Simulation summary

Compound	Method	Remark	Neutral dopant formation energy in W-rich conditions with Cl$_{2}$(g) as the Cl reference [eV]	Neutral dopant formation energy in Se-rich conditions with Cl$_{2}$(g) as the Cl reference [eV]
Cl on Se's site beside Cl on Se's site in the same plane in free-standing monolayer 2H-WSe2	HSE06 hybrid DFT	a lower bound, as the guest's own compounds aren't counted; not checked against measurements	0.69	2.64